## orthorhombic CaLaSn2 (Amm2), (111) facet
r2SCAN meta-GGA results
surface energy: 0.63 J/m²

## monoclinic CuZnGaSe3 (Cm), (51-2) facet
r2SCAN meta-GGA results
surface energy: 0.44 J/m²

## Mn3FeS6 (R-3), (0001) surface
r2SCAN meta-GGA results
surface energy: 0.43 J/m²

## monoclinic Na2MgGeO4 (Pc), (011) facet
r2SCAN meta-GGA results
remark: may be polar
surface energy: 0.94 J/m²

## tetragonal NdNiPt2Si (P4mm), (101) facet, no spin
r2SCAN meta-GGA results
surface energy: 1.71 J/m²

## CrB-type SrGe, (010) facet
r2SCAN meta-GGA results
surface energy: 0.43 J/m²

## orthorhombic Hf2TiO6 (Pbcn), (210) facet
r2SCAN meta-GGA results
surface energy: 1.44 J/m²

## KSnO2 (P21/c), (10-1) surface
r2SCAN+rVV10 results
surface energy: 0.45 J/m²

## tetragonal Tm2Ru (I4/mcm), (310) facet
r2SCAN meta-GGA results
surface energy: 1.20 J/m²

## Cs4PaO5 (I4), (001) surface
r2SCAN meta-GGA results
surface energy: 0.28 J/m²

## orthorhombic Zn4MnSe4S (Imm2), (100) facet
r2SCAN meta-GGA results
surface energy: 0.47 J/m²

## delta-Pd2Al3, (0001) facet
r2SCAN+rVV10 results
surface energy: 1.79 J/m²